DFT results

perovskite SrTiO3 with 1 Sc for Ti and 1 Nb for Ti in 4 formula units, lowest arrangement found, stress-free, space group P1, pseudocubic axes a ≤ b ≤ c | r²SCAN+rVV10 (remark: this method missed its lab check; functionals disagree on how polar it is; the cell is polar, so this may be a frozen ferroelectric's response; omits the quantum motion that keeps real SrTiO3 non-polar) | soft-mode frequency along a 92 cm-1 | soft-mode frequency along b 92 cm-1 | soft-mode frequency along c 84 cm-1 | soft-mode share of the ionic permittivity along a 0.19 | soft-mode share of the ionic permittivity along b 0.19 | soft-mode share of the ionic permittivity along c 0.73
rutile TiO2 with 2 Al for Ti and 1 O vacancy in 8 formula units, lowest arrangement found, (110) film clamped to the lattice of RuO2, space group Cm, the ideal rutile cell's axes a ≤ b | DFT-LDA (remark: the same calculation in r2SCAN+rVV10 missed its lab check; the cell is polar, so this may be a frozen ferroelectric's response; r2SCAN+rVV10 missed a lab check of how strain shifts anatase's soft mode; undoped rutile TiO2 comes out much too soft) | soft-mode frequency along a 167 cm-1 | soft-mode frequency along b 167 cm-1 | soft-mode frequency along c 129 cm-1 | soft-mode share of the ionic permittivity along a 0.10 | soft-mode share of the ionic permittivity along b 0.10 | soft-mode share of the ionic permittivity along c 0.32
perovskite SrTiO₃ with 4 Sr replaced by Ba in a supercell of 8 formula units, one quasi-random cell, (001) film at +1% biaxial strain, space group Ama2, pseudocubic axes a ≤ b | DFT-LDA (remark: the same calculation in r2SCAN+rVV10 missed its lab check; for one orientation of the dopants; the cell is polar, so this may be a frozen ferroelectric's response; r2SCAN+rVV10 missed a lab check of how strain shifts anatase's soft mode; omits the quantum motion that keeps real SrTiO3 non-polar) | soft-mode frequency along a 142 cm-1 | soft-mode frequency along b 142 cm-1 | soft-mode frequency along c 93 cm-1 | soft-mode share of the ionic permittivity along a 0.26 | soft-mode share of the ionic permittivity along b 0.26 | soft-mode share of the ionic permittivity along c 0.45
PbSnO₃ crystallized in a perovskite lattice, relaxed to zero stress, R3c symmetry, referred to the pseudocubic cell with a ≤ b ≤ c | GGA-PBEsol (remark: the same calculation in r2SCAN+rVV10 missed its lab check; the cell is polar, so this may be a frozen ferroelectric's response) | soft-mode frequency along a 64 cm-1 | soft-mode frequency along b 63 cm-1 | soft-mode frequency along c 63 cm-1 | soft-mode share of the ionic permittivity along a 0.26 | soft-mode share of the ionic permittivity along b 0.19 | soft-mode share of the ionic permittivity along c 0.19
rutile TiO2 with 4 Zr for Ti in 8 formula units, one quasi-random cell, stress-free, space group Cm, the ideal rutile cell's axes a ≤ b | DFT-LDA (remark: the same calculation in r2SCAN+rVV10 missed its lab check; the cell is polar, so this may be a frozen ferroelectric's response; undoped rutile TiO2 comes out much too soft) | soft-mode frequency along a 47 cm-1 | soft-mode frequency along b 47 cm-1 | soft-mode frequency along c 80 cm-1 | soft-mode share of the ionic permittivity along a 0.54 | soft-mode share of the ionic permittivity along b 0.54 | soft-mode share of the ionic permittivity along c 0.37
scandium-doped TiO₂ anatase (2 Sc in place of titanium and 1 vacant oxygen site in 16 formula units), lowest-energy config. found, stress = 0, SG Pm, ideal anatase axes a ≤ b | GGA-PBEsol (remark: the same calculation in r2SCAN+rVV10 missed its lab check) | soft-mode frequency along a 243 cm-1 | soft-mode frequency along b 77 cm-1 | soft-mode frequency along c 308 cm-1 | soft-mode share of the ionic permittivity along a 0.14 | soft-mode share of the ionic permittivity along b 0.26 | soft-mode share of the ionic permittivity along c 0.21
(Al, Mo) co-doped rutile TiO₂ with 2 Al and 1 Mo on Ti sites in 8 formula units, lowest-energy atomic arrangement found, Imm2 after optimization at zero stress, referred to ideal rutile axes a ≤ b | DFT-LDA (remark: the same calculation in r2SCAN+rVV10 missed its lab check; the cell is polar, so this may be a frozen ferroelectric's response; undoped rutile TiO2 comes out much too soft) | soft-mode frequency along a 203 cm-1 | soft-mode frequency along b 203 cm-1 | soft-mode frequency along c 204 cm-1 | soft-mode share of the ionic permittivity along a 0.18 | soft-mode share of the ionic permittivity along b 0.18 | soft-mode share of the ionic permittivity along c 0.30
perovskite CaTiO₃ with 2 Ti replaced by Hf in a supercell of 8 formula units, SG P21, 1 SQS cell, unstressed, pc axes a ≤ b ≤ c | GGA-PBEsol (remark: the same calculation in r2SCAN+rVV10 missed its lab check) | soft-mode frequency along a 43 cm-1 | soft-mode frequency along b 107 cm-1 | soft-mode frequency along c 41 cm-1 | soft-mode share of the ionic permittivity along a 0.94 | soft-mode share of the ionic permittivity along b 0.32 | soft-mode share of the ionic permittivity along c 0.20
rutile-structured TiO₂, (100) film at -1% biaxial strain, space group Pnnm, the ideal rutile cell's axes | GGA-PBEsol (remark: the same calculation in r2SCAN+rVV10 missed its lab check; its symmetry isn't settled; r2SCAN+rVV10 missed a lab check of how strain shifts anatase's soft mode; undoped rutile TiO2 comes out much too soft) | soft-mode frequency along a 93 cm-1 | soft-mode frequency along b 113 cm-1 | soft-mode frequency along c 99 cm-1 | soft-mode share of the ionic permittivity along a 0.99 | soft-mode share of the ionic permittivity along b 0.98 | soft-mode share of the ionic permittivity along c 1
(Mg, Ta) co-doped rutile TiO₂ with 1 Mg and 2 Ta on Ti sites in 8 formula units, lowest-energy atomic arrangement found, Imm2 after optimization at zero stress, referred to ideal rutile axes a ≤ b | GGA-PBEsol (remark: the same calculation in r2SCAN+rVV10 missed its lab check; functionals disagree on how polar it is; the cell is polar, so this may be a frozen ferroelectric's response; undoped rutile TiO2 comes out much too soft) | soft-mode frequency along a 105 cm-1 | soft-mode frequency along b 105 cm-1 | soft-mode frequency along c 69 cm-1 | soft-mode share of the ionic permittivity along a 0.13 | soft-mode share of the ionic permittivity along b 0.13 | soft-mode share of the ionic permittivity along c 0.58
periodic (110) heterostructure of rutile-structured TiO₂ and SiO₂, 3 and 1 cation planes in turn, stress-free, space group Pmmm, the ideal rutile cell's axes a ≤ b | DFT-LDA (remark: the same calculation in r2SCAN+rVV10 missed its lab check; functionals give different space groups; undoped rutile TiO2 comes out much too soft) | soft-mode frequency along a 43 cm-1 | soft-mode frequency along b 43 cm-1 | soft-mode frequency along c 57 cm-1 | soft-mode share of the ionic permittivity along a 0.43 | soft-mode share of the ionic permittivity along b 0.43 | soft-mode share of the ionic permittivity along c 0.66
rutile-structured TiO₂, (101) film strained 50% of the way to the lattice of WO2, space group P1, the ideal rutile cell's axes | DFT-LDA (remark: the same calculation in r2SCAN+rVV10 missed its lab check; r2SCAN+rVV10 missed a lab check of how strain shifts anatase's soft mode; undoped rutile TiO2 comes out much too soft) | soft-mode frequency along a 82 cm-1 | soft-mode frequency along b 82 cm-1 | soft-mode frequency along c 82 cm-1 | soft-mode share of the ionic permittivity along a 0.24 | soft-mode share of the ionic permittivity along b 0.12 | soft-mode share of the ionic permittivity along c 0.38
Ruddlesden-Popper-type Sr₂TiO₄ with barium substituting for 4 of the strontium atoms in 4 formula units, lowest arrangement found, stress-free, space group P4/nmm, the ideal Ruddlesden-Popper cell's axes a ≤ b | r²SCAN+rVV10 (remark: this method missed its lab check) | soft-mode frequency along a 89 cm-1 | soft-mode frequency along b 89 cm-1 | soft-mode frequency along c 209 cm-1 | soft-mode share of the ionic permittivity along a 0.41 | soft-mode share of the ionic permittivity along b 0.41 | soft-mode share of the ionic permittivity along c 0.37
8-formula-unit anatase TiO₂ cell containing 1 Mg_Ti and 2 F_O, lowest-energy configuration found, zero stress, space group Cm, ideal anatase axes with a ≤ b | r²SCAN+rVV10 (remark: this method missed its lab check) | soft-mode frequency along a 148 cm-1 | soft-mode frequency along b 259 cm-1 | soft-mode frequency along c 307 cm-1 | soft-mode share of the ionic permittivity along a 0.23 | soft-mode share of the ionic permittivity along b 0.42 | soft-mode share of the ionic permittivity along c 0.20
a (001) superlattice of perovskite SrTiO3 and BaZrO3, 2 and 2 cation planes in turn, stress-free, space group Pc, pseudocubic axes a ≤ b | DFT-LDA (remark: the same calculation in r2SCAN+rVV10 missed its lab check; the cell is polar, so this may be a frozen ferroelectric's response; omits the quantum motion that keeps real SrTiO3 non-polar) | soft-mode frequency along a 144 cm-1 | soft-mode frequency along b 144 cm-1 | soft-mode frequency along c 186 cm-1 | soft-mode share of the ionic permittivity along a 0.08 | soft-mode share of the ionic permittivity along b 0.08 | soft-mode share of the ionic permittivity along c 0.31
BaSnO₃ crystallized in a perovskite lattice, biaxially strained (110) film, ε = 0%, space group C2/m, pseudo-cubic frame with a ≤ b | DFT-LDA (remark: the same calculation in r2SCAN+rVV10 missed its lab check; its symmetry isn't settled; r2SCAN+rVV10 missed a lab check of how strain shifts anatase's soft mode) | soft-mode frequency along a 130 cm-1 | soft-mode frequency along b 131 cm-1 | soft-mode frequency along c 130 cm-1 | soft-mode share of the ionic permittivity along a 0.31 | soft-mode share of the ionic permittivity along b 0.29 | soft-mode share of the ionic permittivity along c 0.37